DFT results

Sr$_2$GaPaO$_6$ [P2$_1$/c] by r2SCAN shifted to the HSE06 gap → index of refraction at 589 nm for light polarized 14° from the c-axis 1.96, refractive index n along [010] at λ = 589 nm 1.96, refractive index at 589 nm for light polarized at 21° to a 1.97
La$_2$Pt$_9$In [Cmmm] by r²SCAN → reflectance at 450 nm 57 %, reflectance at 550 nm 63 %, reflectance at 633 nm 63 %, reflectance at 650 nm 63 %
Mg4Co7As6 [Im-3m] by r²SCAN → shear modulus G 84.7 GPa, elastic modulus 208 GPa, Poisson's ratio 0.23, calculated density 6.91 g/cm³, bulk modulus 126 GPa, universal anisotropy index A^U 0.01
Li2Co(SO4)2 [P21/c] by r2SCAN+U → Néel transition temperature 5.8 K, molecular-field ordering temperature 8.8 K, Curie–Weiss temperature -13 K, spin wave (SW) bandwidth W$_{SW}$ 1.9 meV, fastest spin-wave speed 1.1 km s⁻¹, min. magnon speed 0.25 km s⁻¹
Sr$_2$ZnGa [Fm$\bar{3}$m] by r²SCAN → DOS at the Fermi level 0.77 per eV per atom
Ti$_6$RuTe$_2$ [P$\bar{6}$2m] by r²SCAN → partial DOS of Ti 3d states at E$_F$ per eV and Ti atom 1.10, partial DOS of Ru 4d states at E$_F$ per eV and Ru atom 0.44, partial DOS of Te 5s states at E$_F$ per eV and Te atom 0.007, partial DOS of Te 5p states at E$_F$ per eV and Te atom 0.035
C$_8$H$_{12}$Br$_2$N$_5$ORe [P$\bar{1}$] by HSE06 → computed band gap E$_g$ 3.12 eV
Ca$_2$SnO$_4$ [P4$_2$/ncm] by r²SCAN → electron band mass 0.43 m_0